Computed values

cubic PbCsCl3 in Pm-3m by HSE06@PBE -> calculated VBM–CBM gap 2.5 eV